With DFT (r2SCAN), we obtain for WMo3 (Pm-3n) a shear modulus of elasticity of 113 GPa and a Young modulus of 299 GPa.

With DFT (r2SCAN), we obtain for NaTbO₂ (I4₁/amd, tetragonal) a shear modulus of elasticity of 62 GPa and a Young modulus of 156 GPa.